* hydroxylated m-HfO2(-111) with terminal and bridging OH coverages of 2.3 and 2.3 nm⁻², surface Hf atom (bonded to 6 O, and to N of the adsorbate; 1.7 Å below the adsorbate-free surface's top heavy atom; one of 2 alike) beside the adsorbed product of the step O-Hf(NMe2)3* → O-Hf(NMe2)(NMeCH2)* + HNMe2 (earlier: Hf(NMe2)4 binds at O-H and loses NMe2 as HNMe2), coverage = 0.76/nm2: PBEsol ΔSCF on r2SCAN+rVV10 geometries (remark: its lab check passed, but had no case like this; its calibration, in a metal, may not carry over; the product may have lower forms; less sure for a transition metal in a compound) core-level Hf 4f7/2 binding energy (from the vacuum level of the adsorbate-free surface, calibrated to one measured line) 20.81 eV